* Pca2₁ HfO₂ with 6.25% Gd on cation sites, compensated by vacancies on 1.56% of O sites, (111) film, ε_xx = ε_yy = +2%, single SQS cell (Hf₃₀Gd₂O₆₃): r2SCAN+rVV10 effective CN of Gd 6.4, mean bond length around Gd 2.309 angstrom, effective CN of Hf 6.5, mean bond length around Hf 2.137 angstrom, effective CN of O 3.3, mean bond length around O 2.144 angstrom